V2AlC (P63/mmc), Zr on V's site by r2SCAN (remark: not checked against measurements) -> defect formation energy of dissolved Zr, chemical potentials fixed by bulk Zr and bulk V 0.60 eV
Ti3SiC2 (No. 194), Rh_Si defect by optB86b-vdW on r²SCAN geometries (remark: not checked against measurements) -> defect formation energy of dissolved Rh, chemical potentials fixed by bulk Rh and bulk Si 0.57 eV
Nb4N3 (No. 139), Sn_i defect by PBEsol on r²SCAN geometries (remark: not checked against measurements) -> E_sol(Sn) vs. bulk Sn 7.25 eV
an extra Ge atom in amorphous sp²-bonded BN, charge +1, Fermi level at mid-gap, mean over cells' lowest sites by r2SCAN (remark: not checked against measurements; the glass is a bond-switching model; the guest binds to a flaw of the glass in some cells; the glass settled further in some cells) -> solution energy with bulk germanium as the reference state 0.91 eV, solution energy with a gas-phase Ge atom as reference -2.97 eV